Simulation summary

TaNbWAl9 [Fmm2], neutral W-on-Al antisite (next to 8 Al, 2 Nb and 2 Ta), 36-atom cell, from the pure elements / rMS-RPBEl (remark: doubtful: it includes the strain energy of another functional's geometry) / formation energy 1.72 eV